Relaxed structures from a DFT study of Sc on Si's site at the C core of the basal 90° Shockley partial in SiC (P63mc)

They can include metastable forms and reference structures, such as a clean host or a free molecule. Learned potentials proposed many of the starting structures, and made any amorphous part.

The defect in the dipole's cell (C448ScSi447, charge -1), relaxed in r2SCAN:
896
Lattice="19.5527 -20.1928 -1.5565 17.7566 20.1928 1.5522 0 0 12.3107" pbc="T T T"
C 8.889 -5.503 -0.064
C 17.571 -17.965 -0.015
Si 19.362 -17.342 -0.01
C 19.45 -15.449 -0.012
Si 15.938 -14.794 -0.012
Si 21.24 -14.824 -0.013
C 15.969 -12.903 -0.012
C 21.281 -12.921 -0.015
Si 14.206 -12.273 -0.012
Si 19.511 -12.287 -0.013
Si 24.852 -12.312 -0.021
C 14.204 -10.4 -0.013
C 19.519 -10.395 -0.012
C 24.864 -10.398 -0.015
Si 12.429 -9.787 -0.014
Si 17.742 -9.764 -0.011
Si 23.084 -9.756 -0.013
Si 28.434 -9.761 -0.017
C 12.411 -7.915 -0.019
C 17.72 -7.872 -0.01
C 23.075 -7.845 -0.009
C 28.442 -7.829 -0.009
Si 8.883 -7.35 -0.035
Si 14.17 -7.279 -0.012
Si 19.49 -7.24 -0.009
Si 24.858 -7.199 -0.008
Si 30.235 -7.206 -0.017
C 14.13 -5.403 -0.009
C 19.438 -5.351 -0.007
C 24.829 -5.286 -0.003
C 30.26 -5.287 -0.021
Si 10.643 -4.879 -0.021
Si 5.404 -4.816 -0.02
Si 15.876 -4.747 -0.005
Si 21.202 -4.706 -0.008
Si 32.08 -4.69 -0.012
Si 26.619 -4.619 0.031
C 10.65 -3.048 -0.012
C 5.478 -2.936 -0.016
C 15.78 -2.861 0.003
C 21.09 -2.811 -0.01
C 32.16 -2.783 -0.017
Si 13.995 -2.255 0.007
Si 3.78 -2.242 0.01
Si 19.27 -2.197 -0.004
Si 24.644 -2.116 0.013
Si 30.373 -2.108 -0.029
C 13.809 -0.38 0.037
C 19.066 -0.313 -0.001
C 36.003 -0.304 -0.007
C 26.565 -2.684 0.092
C 4.031 -0.351 0.071
Si 5.905 0.237 0.118
Si 12.026 0.229 0.117
C 11.85 2.063 0.175
Si 27.171 0.538 0.371
Si 9.405 0.202 1.198
C 8.068 -3.028 1.361
Si 25.082 0.535 1.404
C 8.981 2.094 1.39
C 20.218 -17.98 1.533
Si 22.026 -17.362 1.536
C 22.113 -15.465 1.528
C 16.803 -15.431 1.525
Si 23.917 -14.851 1.519
Si 18.581 -14.807 1.525
C 13.327 -12.881 1.528
C 18.621 -12.911 1.525
C 23.95 -12.938 1.52
Si 16.856 -12.279 1.526
Si 22.177 -12.295 1.524
C 11.55 -10.409 1.526
C 16.859 -10.397 1.526
C 22.189 -10.394 1.526
C 27.54 -10.408 1.522
Si 9.773 -9.806 1.523
Si 15.084 -9.774 1.527
Si 20.408 -9.761 1.527
Si 25.761 -9.756 1.524
C 9.764 -7.942 1.511
C 15.063 -7.892 1.526
C 20.391 -7.862 1.53
C 25.762 -7.832 1.529
Si 11.529 -7.321 1.525
Si 16.824 -7.255 1.529
Si 22.167 -7.226 1.53
Si 27.549 -7.189 1.534
C 6.255 -5.459 1.516
C 11.507 -5.462 1.528
C 16.774 -5.371 1.533
C 22.12 -5.331 1.532
C 27.556 -5.268 1.547
Si 8.028 -4.875 1.456
Si 13.241 -4.784 1.531
Si 18.528 -4.725 1.533
Si 23.893 -4.676 1.534
Si 29.384 -4.656 1.532
C 2.88 -2.874 1.542
C 13.167 -2.898 1.544
C 18.418 -2.834 1.536
C 23.778 -2.782 1.537
C 29.453 -2.758 1.533
Si 6.367 -2.36 1.524
Si 11.39 -2.314 1.532
Si 16.615 -2.216 1.544
Si 21.942 -2.175 1.534
Si 33.114 -2.174 1.526
C 21.7 -0.293 1.532
C 33.355 -0.281 1.5
Si 19.901 0.329 1.543
Si 35.155 0.336 1.523
Si 29.924 0.395 1.524
C 19.738 2.221 1.545
Si 10.796 2.748 1.538
Si 5.156 2.794 1.549
Si 21.478 2.865 1.541
Si 31.856 2.895 1.543
C 5.241 4.697 1.535
C 10.697 4.66 1.531
C 16.085 4.717 1.546
C 21.405 4.75 1.546
C 31.92 4.781 1.542
Si 7.057 5.303 1.502
Si 12.477 5.313 1.535
Si 17.848 5.358 1.545
Si 28.428 5.459 1.548
C 7.074 7.23 1.527
C 12.447 7.23 1.54
C 17.807 7.253 1.545
C 23.124 7.283 1.548
C 28.428 7.323 1.542
Si 10.655 7.859 1.54
Si 16.018 7.869 1.544
Si 21.346 7.888 1.545
Si 26.653 7.917 1.548
C 10.661 9.779 1.544
C 16.01 9.766 1.545
C 21.331 9.765 1.543
C 26.645 9.777 1.538
Si 14.231 10.404 1.545
Si 19.559 10.395 1.544
Si 24.869 10.384 1.54
C 14.252 12.311 1.548
C 19.571 12.286 1.544
C 24.866 12.251 1.535
Si 16.04 12.929 1.547
Si 21.346 12.897 1.542
C 16.094 14.824 1.549
C 21.385 14.777 1.543
Si 17.889 15.449 1.549
Si 27.661 -2.093 1.608
C 11.147 -0.443 1.607
C 1.332 -0.319 1.551
C 16.409 -0.333 1.563
Si 3.138 0.302 1.568
Si 14.59 0.29 1.59
C 3.329 2.193 1.555
C 14.448 2.183 1.578
C 30.082 2.289 1.558
C 24.916 2.386 1.552
Si 16.189 2.825 1.561
Si 26.666 2.992 1.602
C 26.669 4.847 1.574
Si 23.153 5.404 1.552
C 17.998 17.345 1.554
Si 16.251 17.994 1.551
C 28.155 -0.239 1.738
C 6.734 -0.525 1.754
C 8.269 -0.526 2.467
Si 8.804 -2.355 2.904
Si 8.882 -7.34 3.045
C 8.876 -5.482 3.02
Si 24.685 -2.12 3.045
C 24.416 -0.237 3.002
C 30.817 -0.249 3.014
Si 7.948 2.719 2.961
C 7.955 4.642 3.022
C 17.564 -17.964 3.064
Si 19.354 -17.34 3.066
C 19.446 -15.447 3.065
Si 15.948 -14.78 3.066
Si 21.236 -14.821 3.063
C 15.976 -12.896 3.066
C 21.278 -12.919 3.062
Si 14.209 -12.275 3.068
Si 19.509 -12.287 3.065
Si 24.855 -12.313 3.056
C 14.206 -10.403 3.066
C 19.518 -10.395 3.066
C 24.866 -10.399 3.063
Si 12.432 -9.792 3.064
Si 17.741 -9.765 3.067
Si 23.085 -9.757 3.065
Si 28.434 -9.762 3.064
C 12.418 -7.925 3.059
C 17.719 -7.873 3.068
C 23.076 -7.845 3.068
C 28.442 -7.83 3.074
Si 14.173 -7.281 3.064
Si 19.489 -7.241 3.069
Si 24.859 -7.201 3.068
Si 30.235 -7.206 3.075
C 14.133 -5.406 3.065
C 19.436 -5.352 3.072
C 24.832 -5.29 3.069
C 30.261 -5.288 3.084
Si 5.407 -4.818 3.064
Si 10.615 -4.832 3.051
Si 15.874 -4.744 3.072
Si 21.2 -4.708 3.071
Si 32.086 -4.697 3.074
Si 26.622 -4.622 3.076
C 5.49 -2.942 3.072
C 10.57 -2.945 3.06
C 15.772 -2.853 3.079
C 21.084 -2.816 3.072
C 32.18 -2.802 3.078
C 26.573 -2.688 3.079
Si 3.78 -2.248 3.079
Si 13.979 -2.244 3.087
Si 19.267 -2.199 3.076
Si 30.411 -2.112 3.07
C 3.964 -0.351 3.107
C 13.705 -0.365 3.142
C 19.057 -0.316 3.076
C 35.992 -0.302 3.074
Si 5.761 0.24 3.142
Si 0.494 0.321 3.092
Si 17.259 0.313 3.09
Si 22.561 0.36 3.05
Si 32.559 0.361 3.051
C 6.061 2.131 3.062
C 11.67 2.117 3.119
C 17.1 2.205 3.094
C 22.364 2.246 3.082
C 32.705 2.256 3.075
C 27.529 2.378 3.149
Si 13.47 2.777 3.094
Si 18.844 2.844 3.085
Si 24.078 2.93 3.102
Si 34.479 2.872 3.075
Si 29.277 3 3.093
C 13.386 4.679 3.082
C 18.753 4.732 3.083
C 24.037 4.801 3.101
C 29.301 4.852 3.082
Si 9.766 5.276 3.061
Si 15.164 5.333 3.083
Si 20.509 5.375 3.084
Si 25.787 5.446 3.107
Si 31.071 5.438 3.081
C 9.759 7.209 3.076
C 15.127 7.239 3.083
C 20.47 7.263 3.084
C 25.774 7.312 3.091
Si 7.979 7.859 3.068
Si 13.335 7.858 3.081
Si 18.688 7.878 3.083
Si 23.997 7.904 3.086
Si 29.312 7.921 3.082
C 13.335 9.769 3.084
C 18.675 9.766 3.083
C 23.986 9.77 3.08
Si 11.555 10.42 3.082
Si 16.9 10.398 3.083
Si 22.213 10.39 3.081
C 11.569 12.346 3.086
C 16.919 12.298 3.085
C 22.217 12.27 3.08
Si 18.699 12.917 3.084
Si 23.99 12.868 3.074
Si 13.367 12.951 3.084
C 18.75 14.807 3.086
C 13.41 14.853 3.085
Si 20.535 15.426 3.084
Si 15.22 15.467 3.087
C 15.324 17.366 3.088
Si 18.904 17.978 3.094
Si 11.818 0.218 3.193
Si 27.876 0.565 3.443
Si 8.337 0.214 4.292
C 8.052 -3.008 4.495
Si 29.968 0.541 4.472
C 8.793 2.081 4.498
C 20.214 -17.978 4.601
Si 22.02 -17.359 4.601
C 22.111 -15.463 4.598
C 16.801 -15.434 4.605
Si 18.58 -14.809 4.605
Si 23.915 -14.849 4.592
C 13.323 -12.888 4.606
C 18.621 -12.912 4.605
C 23.949 -12.937 4.594
Si 16.856 -12.279 4.606
Si 22.177 -12.295 4.6
C 11.551 -10.409 4.603
C 16.859 -10.396 4.606
C 22.189 -10.394 4.603
C 27.539 -10.41 4.599
Si 9.774 -9.807 4.599
Si 15.084 -9.772 4.605
Si 20.409 -9.76 4.605
Si 25.761 -9.756 4.602
C 9.766 -7.945 4.584
C 15.062 -7.89 4.605
C 20.393 -7.86 4.607
C 25.761 -7.83 4.608
Si 11.528 -7.322 4.59
Si 16.823 -7.254 4.607
Si 22.17 -7.223 4.607
Si 27.545 -7.18 4.613
C 6.255 -5.464 4.596
C 11.507 -5.46 4.583
C 16.772 -5.37 4.61
C 22.126 -5.326 4.609
C 27.534 -5.244 4.625
Si 8.018 -4.867 4.556
Si 13.247 -4.795 4.604
Si 18.526 -4.725 4.611
Si 23.904 -4.669 4.607
Si 29.338 -4.605 4.609
C 2.885 -2.867 4.619
C 13.181 -2.917 4.615
C 18.414 -2.833 4.614
C 23.812 -2.767 4.6
C 29.336 -2.63 4.605
Si 11.411 -2.365 4.628
Si 6.372 -2.298 4.607
Si 16.612 -2.215 4.619
Si 21.954 -2.173 4.604
Si 33.124 -2.174 4.608
C 1.351 -0.318 4.638
C 16.413 -0.33 4.627
C 21.702 -0.294 4.581
C 33.355 -0.282 4.606
Si 14.599 0.289 4.644
Si 19.902 0.328 4.604
Si 35.152 0.337 4.616
Si 25.123 0.387 4.601
C 3.357 2.189 4.63
C 14.413 2.18 4.629
C 19.74 2.22 4.62
C 24.963 2.285 4.634
C 30.14 2.391 4.621
Si 10.69 2.683 4.607
Si 5.199 2.781 4.623
Si 16.176 2.823 4.625
Si 21.475 2.866 4.619
Si 31.889 2.938 4.617
C 10.657 4.62 4.612
C 5.252 4.688 4.612
C 16.082 4.714 4.622
C 21.403 4.752 4.622
C 26.666 4.834 4.649
C 31.94 4.81 4.618
Si 7.065 5.291 4.585
Si 12.457 5.291 4.618
Si 17.848 5.356 4.622
Si 23.147 5.417 4.628
Si 28.428 5.449 4.631
C 7.079 7.221 4.603
C 12.439 7.215 4.619
C 17.805 7.252 4.622
C 23.12 7.291 4.625
C 28.428 7.317 4.623
Si 10.654 7.851 4.615
Si 16.017 7.869 4.621
Si 21.344 7.891 4.622
Si 26.654 7.915 4.626
C 10.659 9.774 4.619
C 16.01 9.766 4.621
C 21.33 9.767 4.62
C 26.645 9.775 4.616
Si 14.231 10.403 4.621
Si 19.559 10.396 4.621
Si 24.87 10.385 4.617
C 14.252 12.312 4.623
C 19.572 12.286 4.622
C 24.867 12.253 4.612
Si 16.04 12.93 4.623
Si 21.346 12.897 4.62
C 16.093 14.825 4.625
C 21.386 14.777 4.621
Si 17.889 15.45 4.626
C 17.997 17.348 4.632
Si 16.248 17.994 4.629
Si 27.381 -2.065 4.674
C 6.587 -0.404 4.685
Si 3.172 0.298 4.664
Si 26.672 2.974 4.676
C 11.023 -0.539 4.839
C 26.897 -0.233 4.8
C 9.478 -0.558 5.513
Si 8.971 -2.386 5.97
C 17.571 -17.965 6.139
Si 19.361 -17.342 6.143
C 19.45 -15.449 6.143
Si 15.938 -14.794 6.143
Si 21.24 -14.824 6.141
C 15.969 -12.904 6.143
C 21.281 -12.921 6.14
Si 14.206 -12.273 6.144
Si 19.511 -12.287 6.142
Si 24.852 -12.312 6.133
C 14.204 -10.4 6.143
C 19.519 -10.395 6.143
C 24.864 -10.398 6.14
Si 12.429 -9.788 6.142
Si 17.742 -9.764 6.144
Si 23.084 -9.756 6.142
Si 28.434 -9.761 6.139
C 12.411 -7.915 6.138
C 17.72 -7.872 6.145
C 23.075 -7.845 6.146
C 28.442 -7.829 6.146
Si 8.882 -7.353 6.12
Si 14.17 -7.28 6.144
Si 19.49 -7.24 6.146
Si 24.858 -7.199 6.147
Si 30.235 -7.206 6.138
C 8.887 -5.506 6.092
C 14.13 -5.405 6.148
C 19.437 -5.351 6.148
C 30.26 -5.287 6.134
Si 10.642 -4.888 6.136
Si 5.406 -4.814 6.133
Si 21.202 -4.706 6.147
Si 32.08 -4.69 6.143
C 10.648 -3.062 6.146
C 5.483 -2.929 6.133
C 21.09 -2.811 6.145
C 32.16 -2.783 6.138
Si 30.373 -2.108 6.126
C 24.239 -0.262 6.105
C 36.002 -0.304 6.147
C 30.638 -0.216 6.079
Si 22.496 0.35 6.131
Si 32.492 0.371 6.124
C 11.692 2.121 6.129
Si 7.953 2.72 6.092
C 7.957 4.644 6.124
Si 9.764 5.279 6.149
Si 7.978 7.859 6.146
C 24.829 -5.286 6.152
Si 15.874 -4.745 6.15
Si 26.619 -4.619 6.186
C 15.774 -2.856 6.158
C 26.565 -2.684 6.247
Si 3.784 -2.239 6.164
Si 13.986 -2.25 6.162
Si 19.269 -2.197 6.151
Si 24.644 -2.116 6.168
C 13.787 -0.364 6.187
C 4.044 -0.347 6.223
C 19.066 -0.313 6.153
Si 11.986 0.231 6.228
Si 0.489 0.322 6.163
Si 17.252 0.313 6.167
C 6.087 2.14 6.178
C 17.093 2.204 6.16
C 22.356 2.246 6.154
C 32.694 2.257 6.155
C 27.517 2.354 6.228
Si 13.476 2.791 6.159
Si 18.841 2.841 6.158
Si 24.072 2.934 6.156
Si 29.269 2.948 6.176
Si 34.475 2.868 6.157
C 13.389 4.688 6.158
C 18.752 4.73 6.16
C 24.034 4.803 6.16
C 29.295 4.821 6.169
Si 15.166 5.336 6.159
Si 20.509 5.373 6.161
Si 25.787 5.444 6.181
Si 31.064 5.427 6.159
C 9.759 7.212 6.151
C 15.128 7.24 6.159
C 20.47 7.263 6.161
C 25.773 7.31 6.167
Si 13.335 7.857 6.158
Si 18.688 7.878 6.161
Si 23.997 7.904 6.163
Si 29.312 7.922 6.16
C 13.336 9.766 6.158
C 18.675 9.766 6.16
C 23.986 9.769 6.157
Si 11.557 10.415 6.158
Si 16.9 10.398 6.16
Si 22.213 10.39 6.159
C 11.575 12.334 6.162
C 16.919 12.298 6.162
C 22.217 12.269 6.158
Si 13.369 12.949 6.163
Si 18.699 12.918 6.161
Si 23.991 12.865 6.152
C 13.416 14.849 6.167
C 18.751 14.808 6.163
Si 20.537 15.429 6.162
Si 15.222 15.466 6.165
C 15.33 17.364 6.168
Si 18.908 17.979 6.173
Si 5.924 0.243 6.275
Si 27.172 0.538 6.526
Si 9.397 0.203 7.368
C 8.065 -3.031 7.516
Si 8.027 -4.877 7.612
Si 25.083 0.535 7.56
C 8.964 2.091 7.573
C 20.217 -17.981 7.685
Si 22.025 -17.364 7.686
C 22.112 -15.467 7.681
C 16.803 -15.432 7.681
Si 23.917 -14.854 7.674
Si 18.582 -14.808 7.681
C 13.327 -12.881 7.683
C 18.621 -12.912 7.681
C 23.951 -12.94 7.675
Si 16.856 -12.28 7.681
Si 22.178 -12.296 7.679
C 11.55 -10.409 7.682
C 16.859 -10.397 7.682
C 22.189 -10.394 7.681
C 27.536 -10.402 7.677
Si 9.773 -9.806 7.679
Si 15.084 -9.774 7.682
Si 20.408 -9.762 7.683
Si 25.76 -9.753 7.68
C 9.764 -7.942 7.667
C 15.063 -7.892 7.682
C 20.391 -7.862 7.685
C 25.761 -7.83 7.685
Si 11.529 -7.321 7.682
Si 16.824 -7.255 7.684
Si 22.167 -7.226 7.685
Si 27.549 -7.188 7.69
C 6.254 -5.46 7.669
C 11.507 -5.462 7.687
C 16.773 -5.371 7.688
C 22.12 -5.331 7.687
C 27.556 -5.267 7.702
Si 13.24 -4.784 7.686
Si 18.528 -4.725 7.688
Si 23.893 -4.676 7.689
Si 29.384 -4.656 7.688
C 2.879 -2.874 7.693
C 13.166 -2.896 7.699
C 18.417 -2.833 7.69
C 23.778 -2.782 7.692
C 29.453 -2.758 7.688
Si 6.365 -2.362 7.678
Si 11.39 -2.313 7.681
Si 16.613 -2.215 7.698
Si 21.941 -2.175 7.689
Si 33.114 -2.174 7.682
C 11.148 -0.438 7.742
C 1.33 -0.319 7.701
C 16.405 -0.332 7.713
C 21.7 -0.293 7.687
C 33.355 -0.281 7.655
Si 3.135 0.302 7.716
Si 14.585 0.292 7.737
Si 19.901 0.329 7.697
Si 35.155 0.336 7.678
Si 29.925 0.395 7.68
C 3.321 2.193 7.692
C 14.431 2.184 7.694
C 19.738 2.221 7.699
C 30.082 2.289 7.714
C 24.917 2.386 7.708
Si 10.777 2.75 7.671
Si 5.145 2.796 7.681
Si 16.18 2.824 7.696
Si 21.478 2.865 7.697
Si 31.856 2.895 7.699
C 5.238 4.698 7.683
C 10.691 4.661 7.688
C 16.082 4.716 7.698
C 21.405 4.75 7.701
C 26.669 4.847 7.729
C 31.92 4.781 7.698
Si 7.055 5.303 7.665
Si 12.474 5.313 7.702
Si 17.847 5.357 7.699
Si 23.153 5.404 7.707
Si 28.428 5.459 7.703
C 7.073 7.23 7.679
C 12.446 7.23 7.699
C 17.806 7.253 7.698
C 23.124 7.283 7.703
C 28.428 7.323 7.698
Si 10.654 7.859 7.692
Si 16.017 7.869 7.699
Si 21.346 7.887 7.7
Si 26.653 7.917 7.704
C 10.66 9.779 7.694
C 16.01 9.766 7.699
C 21.331 9.765 7.698
C 26.645 9.777 7.694
Si 14.231 10.403 7.698
Si 19.559 10.396 7.699
Si 24.868 10.383 7.695
C 24.866 12.249 7.69
C 14.252 12.311 7.701
C 19.572 12.286 7.699
Si 16.04 12.929 7.701
Si 21.347 12.898 7.697
C 16.094 14.824 7.703
C 21.386 14.779 7.697
Si 17.889 15.449 7.703
C 17.998 17.345 7.708
Si 16.251 17.994 7.706
Si 27.661 -2.093 7.763
Si 26.666 2.992 7.758
C 6.727 -0.528 7.908
C 28.155 -0.239 7.894
C 8.255 -0.534 8.629
Si 8.797 -2.354 9.06
C 11.784 2.072 9.102
Si 7.868 2.7 9.118
C 17.567 -17.964 9.22
Si 19.358 -17.342 9.223
C 19.447 -15.448 9.22
Si 15.949 -14.781 9.221
Si 21.238 -14.824 9.219
C 15.976 -12.896 9.222
C 21.28 -12.921 9.218
Si 14.209 -12.275 9.223
Si 19.51 -12.288 9.22
Si 24.857 -12.314 9.212
C 14.207 -10.403 9.222
C 19.519 -10.395 9.222
C 24.865 -10.398 9.218
Si 12.432 -9.792 9.22
Si 17.741 -9.766 9.222
Si 23.085 -9.757 9.22
Si 28.434 -9.761 9.219
C 12.418 -7.925 9.215
C 17.72 -7.874 9.223
C 23.076 -7.845 9.223
C 28.442 -7.828 9.229
Si 8.882 -7.337 9.201
Si 14.173 -7.28 9.219
Si 19.489 -7.241 9.224
Si 24.858 -7.199 9.223
Si 30.235 -7.206 9.231
C 8.877 -5.478 9.176
C 14.133 -5.404 9.221
C 19.436 -5.352 9.227
C 24.832 -5.289 9.225
C 30.262 -5.288 9.239
Si 5.404 -4.823 9.217
Si 10.615 -4.823 9.208
Si 15.875 -4.745 9.227
Si 21.2 -4.708 9.226
Si 32.086 -4.697 9.229
Si 26.622 -4.621 9.231
C 5.483 -2.95 9.222
C 10.569 -2.929 9.217
C 15.775 -2.855 9.234
C 21.084 -2.816 9.227
C 32.18 -2.802 9.233
C 26.573 -2.688 9.234
Si 3.774 -2.252 9.232
Si 13.985 -2.246 9.242
Si 19.267 -2.199 9.231
Si 24.685 -2.12 9.2
Si 30.411 -2.112 9.225
C 19.055 -0.315 9.229
C 35.992 -0.303 9.229
C 24.415 -0.237 9.157
C 30.817 -0.249 9.17
Si 0.494 0.32 9.246
Si 17.255 0.313 9.243
Si 22.559 0.36 9.206
Si 32.56 0.361 9.207
C 5.993 2.127 9.19
C 17.089 2.205 9.238
C 22.363 2.246 9.238
C 32.707 2.256 9.231
Si 13.48 2.777 9.231
Si 18.837 2.844 9.236
Si 34.481 2.871 9.23
Si 29.278 3 9.248
C 7.947 4.637 9.18
C 13.391 4.685 9.237
C 18.752 4.732 9.237
C 29.301 4.852 9.238
Si 9.766 5.293 9.23
Si 15.163 5.335 9.239
Si 20.507 5.374 9.239
Si 31.071 5.438 9.237
C 9.749 7.231 9.217
C 15.131 7.242 9.237
C 20.469 7.263 9.238
C 25.773 7.312 9.246
Si 7.977 7.867 9.221
Si 13.339 7.866 9.239
Si 18.688 7.878 9.238
Si 23.997 7.904 9.242
Si 29.312 7.921 9.238
C 13.336 9.774 9.236
C 18.675 9.766 9.237
C 23.985 9.77 9.235
Si 11.554 10.419 9.237
Si 16.9 10.399 9.238
Si 22.212 10.39 9.236
C 11.569 12.346 9.24
C 16.919 12.298 9.239
C 22.217 12.269 9.235
Si 18.699 12.917 9.239
Si 23.99 12.867 9.228
Si 13.366 12.951 9.239
C 18.75 14.806 9.241
C 13.41 14.852 9.24
Si 20.535 15.425 9.238
Si 15.22 15.467 9.242
C 15.324 17.365 9.242
Si 18.904 17.978 9.247
C 3.946 -0.356 9.258
C 13.722 -0.373 9.293
Si 5.734 0.234 9.291
Si 11.86 0.232 9.305
C 27.529 2.377 9.304
Si 24.076 2.93 9.258
C 24.036 4.801 9.257
Si 25.787 5.446 9.263
Si 27.876 0.565 9.599
Si 8.262 0.196 10.456
Si 29.969 0.541 10.627
C 8.512 1.999 10.648
Si 23.917 -14.853 10.749
C 9.766 -7.944 10.739
Si 11.528 -7.318 10.745
C 11.507 -5.456 10.738
Si 8.017 -4.865 10.712
C 8.046 -3.006 10.652
C 21.7 -0.293 10.736
Si 7.064 5.288 10.74
C 20.217 -17.979 10.761
Si 22.024 -17.361 10.765
C 22.112 -15.465 10.757
C 16.801 -15.434 10.76
Si 18.581 -14.809 10.761
C 13.323 -12.888 10.762
C 18.621 -12.912 10.76
C 23.951 -12.939 10.75
Si 16.856 -12.28 10.761
Si 22.178 -12.296 10.756
C 11.55 -10.409 10.759
C 16.859 -10.396 10.762
C 22.19 -10.394 10.759
C 27.535 -10.403 10.755
Si 9.774 -9.806 10.754
Si 15.084 -9.772 10.76
Si 20.409 -9.761 10.76
Si 25.76 -9.753 10.757
C 15.062 -7.889 10.76
C 20.393 -7.86 10.762
C 25.759 -7.828 10.763
Si 16.824 -7.255 10.762
Si 22.17 -7.223 10.762
Si 27.544 -7.179 10.768
C 6.253 -5.464 10.752
C 16.773 -5.372 10.765
C 22.126 -5.325 10.764
C 27.534 -5.243 10.781
Si 13.245 -4.79 10.76
Si 18.527 -4.726 10.766
Si 23.904 -4.669 10.763
Si 29.338 -4.605 10.764
C 2.882 -2.87 10.775
C 13.181 -2.911 10.77
C 18.416 -2.834 10.77
C 23.812 -2.766 10.755
C 29.336 -2.63 10.76
Si 6.355 -2.313 10.762
Si 11.413 -2.336 10.783
Si 16.615 -2.216 10.774
Si 21.953 -2.173 10.759
Si 33.125 -2.175 10.764
Si 27.381 -2.065 10.829
C 6.538 -0.438 10.837
C 1.345 -0.32 10.794
C 16.418 -0.332 10.782
C 33.356 -0.282 10.762
Si 3.163 0.294 10.819
Si 14.605 0.288 10.801
Si 19.899 0.328 10.759
Si 35.153 0.337 10.771
Si 25.122 0.386 10.756
C 3.343 2.185 10.787
C 14.423 2.178 10.783
C 19.733 2.22 10.774
C 24.963 2.285 10.789
C 30.14 2.391 10.777
Sc 10.616 2.571 10.808
Si 5.177 2.776 10.775
Si 16.176 2.823 10.779
Si 21.471 2.865 10.774
Si 31.89 2.937 10.772
Si 26.672 2.974 10.831
C 5.247 4.684 10.768
C 16.084 4.716 10.777
C 10.664 4.775 10.765
C 21.402 4.751 10.777
C 26.666 4.834 10.805
C 31.94 4.81 10.773
Si 12.45 5.309 10.773
Si 17.847 5.356 10.777
Si 23.146 5.417 10.783
Si 28.428 5.449 10.787
C 7.079 7.224 10.758
C 12.456 7.238 10.775
C 17.807 7.253 10.777
C 23.12 7.291 10.78
C 28.428 7.317 10.779
Si 10.655 7.845 10.77
Si 16.019 7.87 10.776
Si 21.343 7.89 10.778
Si 26.654 7.916 10.782
C 10.659 9.775 10.774
C 16.01 9.767 10.776
C 21.33 9.767 10.776
C 26.645 9.775 10.772
Si 14.231 10.406 10.776
Si 19.558 10.396 10.777
Si 24.87 10.386 10.773
C 14.252 12.314 10.778
C 19.57 12.285 10.777
C 24.867 12.255 10.767
Si 16.04 12.93 10.778
Si 21.345 12.896 10.775
C 16.093 14.825 10.78
C 21.384 14.775 10.775
Si 17.889 15.45 10.781
C 17.997 17.348 10.786
Si 16.248 17.994 10.784
C 11.03 -0.495 11.003
C 26.896 -0.233 10.955
C 9.466 -0.542 11.663
Si 8.97 -2.378 12.123
C 30.639 -0.216 12.234
Si 7.894 2.702 12.234
C 24.238 -0.262 12.26
Si 0.49 0.321 12.322
Si 17.251 0.312 12.324
Si 22.495 0.35 12.286
Si 32.493 0.371 12.279
C 17.088 2.205 12.322
C 22.354 2.246 12.308
C 32.694 2.257 12.31
Si 13.513 2.787 12.343
Si 18.838 2.841 12.316
Si 24.071 2.934 12.311
Si 29.269 2.948 12.331
Si 34.476 2.868 12.312
C 7.952 4.64 12.278
C 13.399 4.691 12.314
C 18.752 4.73 12.316
C 24.034 4.803 12.315
C 29.295 4.821 12.324
Si 9.768 5.299 12.291
Si 15.168 5.339 12.314
Si 20.508 5.373 12.317
Si 25.786 5.444 12.337
Si 31.064 5.427 12.314
C 9.751 7.234 12.322
C 15.134 7.244 12.315
C 20.47 7.262 12.317
C 25.773 7.31 12.323
Si 7.977 7.867 12.304
Si 13.341 7.865 12.311
Si 18.688 7.878 12.316
Si 23.997 7.904 12.319
Si 29.312 7.922 12.315
C 13.338 9.772 12.316
C 18.675 9.766 12.316
C 23.986 9.77 12.313
Si 11.556 10.414 12.313
Si 16.899 10.398 12.316
Si 22.212 10.39 12.314
C 11.575 12.334 12.318
C 16.918 12.298 12.317
C 22.217 12.268 12.313
Si 13.369 12.948 12.319
Si 18.698 12.917 12.317
Si 23.991 12.866 12.308
C 13.416 14.849 12.322
C 18.75 14.807 12.319
Si 20.535 15.427 12.318
Si 15.223 15.465 12.321
C 15.33 17.364 12.324
Si 18.906 17.978 12.328
C 6.043 2.134 12.353
C 27.517 2.354 12.383
